Within vdW-DF3-opt2, the (110) surface of cubic tin telluride (SnTe2) (space group Pa-3, No. 205) (10.6 Å film) (remark: doubtful: it includes the strain energy of another functional's geometry) is found to have a surface energy of 0.3 J/m².
The (001) surface of monoclinic barium platinum phosphide (Ba4PtP) (space group C2/c, No. 15) (12.7 Å film) was studied in r2SCAN+SOC (remark: doubtful: it includes the strain energy of another functional's geometry), where its surface energy equals 0.3 J/m².
Within r²SCAN, the (001) surface of monoclinic Y-Ag compound Y3Ag8 (space group C2/m, No. 12) (10.9 Å film) is found to have a surface energy of 1.2 J/m².
Within r²SCAN, the (100) surface of tetragonal strontium platinum palladium phosphide (Sr2Pt2Pd2P3) (space group I-4m2, No. 119) (8.3 Å film) is found to have a surface energy of 1.2 J/m².
The (110) surface of TiMnRhCo (space group F-43m) (6.3 Å film) was studied in GGA-PBEsol, where its surface energy equals 2.3 J/m².
The (110) surface of tetragonal Ti-Co-Zn compound Ti4CoZn3 (space group P4/mmm, No. 123) (6.4 Å film) was studied in r²SCAN (remark: doubtful), where its surface energy equals 1.8 J/m².
Within MACE-MPA-0 (machine-learned potential), the (010) surface of Sc3As2 (space group Pnma) (7.7 Å film) is found to have a surface energy of 1.3 J/m².
Within r2SCAN+rVV10, the (11-20) surface of rhombohedral KCrSeTe (space group R3m, No. 160) (5.9 Å film) (remark: doubtful: it includes the strain energy of another functional's geometry) is found to have a surface energy of 0.6 J/m².